Crystal, Space group, Theory, Calculated band gap [eV]
Cu3VS3Te, R3m, DFT (PBEsol), 0.77
TaRuFeZn, Imm2, DFT (PBEsol), 0.00